Simulation summary

Q: What does HSE06 on r2SCAN geometries give for an In atom (bonded to 6 O; 3.59 Å from the defect) at an O vacancy (charge 0; the missing O was bonded to 2 Ga and 1 Zn; nearest metals Ga at 1.4 Å, Ga at 1.5 Å, Zn at 2.8 Å, In at 2.9 Å and In at 3.4 Å) in amorphous InGaZnO4 (remark: such values missed their lab check, which had only other elements; a learned potential made the glass; includes a lasting rearrangement of the glass; the sign means little, as η is near 1)?
A: The C_Q (e²qQ/h) of ¹¹⁵In is 182 MHz.